Simulation summary

A (001) slab of Au2GeSb (Pmmn) (14.8 Å film) was studied in PBEsol, where its surface energy σ equals 0.44 J/m^2.
WMo3P6Sb2 (Cm) was studied in HSE06, where its formation energy per atom equals -0.36 eV atom⁻¹.
Within PBEsol, Re incorporated on the Pd sublattice (Re_Pd) in MoSi2-type PdTi2 (I4/mmm) (1 in 9) is found to have a ΔE_sub of 0.53 eV.
Ag3CoTi4 (P4/mmm) was studied in r2SCAN, where its magnetic moment equals 0.54 μB/atom.
Within r2SCAN, a (110) slab of GeTe2 (I-42d) (12.3 Å film) (remark: doubtful) is found to have a WF of 4.96 eV.
Within PBEsol, Li incorporated on the Cd sublattice (Li_Cd) in orthorhombic SnCd2O4 (1 in 8) is found to have a ΔE_sub of 0.15 eV.
Within PBEsol, Zr incorporated on the Bi sublattice (Zr_Bi) in a sheet of Bi2Sb2S3Te3 (1 in 4) is found to have a ΔE_sub of -2.33 eV.
Within PET-MAD-S 1.6+D3(BJ) (machine-learned potential), a neutral S-on-Sn antisite (S_Sn) (site 3 of 4) in SnSSe (P3m1) (36-atom cell, from the pure elements) is found to have an E_f of 2.43 eV.
Within HSE12s, the (111) surface of IrRh3 (Pm-3m) (8.8 Å film) (remark: doubtful) is found to have a DOS within ~0.2 eV of EF of 1.014 states/eV per atom.
Within PBEsol, a (11-20) slab of PdRbF6 (R-3m) (11.6 Å film) is found to have a WF of 8.65 eV.
Cs2GeF2Br4 (I4/mmm) was studied in rMS-RPBEl (remark: doubtful: it includes the strain energy of another functional's geometry), where its formation energy per atom equals -1.60 eV atom⁻¹.
Ga2CrTi2 (P4/mbm) was studied in PBEsol, where its DOS within ~0.4 eV of EF equals 0.815 states/eV per atom, its spin polarization around the Fermi energy equals -34.57 % and its largest local magnetic moment (spin contribution) equals 1.630 μB.